Calculated properties

TaGe9 (space group I-4, #82) | r2SCAN | theoretical density 5.84 g/cc | ΔE vs. competing phases 359 meV per atom | cohesive energy 3.99 eV atom⁻¹ | N(EF) 0.25 per eV per atom
Sn7Fe3 (space group Im-3m, #229) | r2SCAN | theoretical density 7.90 g/cc | cohesive energy 3.45 eV atom⁻¹ | N(EF) 0.624 per eV per atom
GaSc2B2 (space group Pmma, #51) | r2SCAN | theoretical density 4.49 g/cc | ΔE vs. competing phases 40 meV per atom | cohesive energy 5.43 eV atom⁻¹ | N(EF) 0.28 per eV per atom
MnV2O4 (space group I41/amd) | r2SCAN | theoretical density 4.82 g/cc | ΔE vs. competing phases -44 meV per atom | cohesive energy 5.90 eV atom⁻¹ [measured: MnV2O4 (cubic spinel, Fd-3m): density = 4.76 g/cm³ (pycnometry)]
Ru4LaNaAs4 (space group Cmmm, #65) | r2SCAN | theoretical density 7.71 g/cc | ΔE vs. competing phases -4 meV per atom | cohesive energy 4.82 eV atom⁻¹ | N(EF) 0.36 per eV per atom
Ba4H7 (space group P6_3/mmc, #194) | r2SCAN | theoretical density 4.47 g/cc | ΔE vs. competing phases 43 meV per atom | cohesive energy 2.79 eV atom⁻¹ | N(EF) 0.04 per eV per atom
WHfO4 (space group P2_1, #4) | r2SCAN+U | theoretical density 9.70 g/cc | ΔE vs. competing phases 36 meV per atom
Zr3ScN5 (space group P-1, #2) | r2SCAN | theoretical density 5.39 g/cc | cohesive energy 6.83 eV atom⁻¹
RbSc3In3NO2F20 (space group Pm, #6) | r2SCAN | theoretical density 4.01 g/cc | ΔE vs. competing phases 9 meV per atom | cohesive energy 4.70 eV atom⁻¹
SnBi2Se4 (space group R-3m, #166) | r2SCAN+rVV10 | theoretical density 7.11 g/cc | ΔE vs. competing phases 10 meV per atom | cohesive energy 3.21 eV atom⁻¹
FeInIrS5 (space group P-1) | r2SCAN+rVV10 | theoretical density 6.08 g/cc | ΔE vs. competing phases 139 meV per atom | cohesive energy 4.30 eV atom⁻¹
Sc3TiO2N2 (space group R-3m) | r2SCAN | theoretical density 4.71 g/cc | ΔE vs. competing phases 92 meV per atom | cohesive energy 6.65 eV atom⁻¹ | N(EF) 0.37 per eV per atom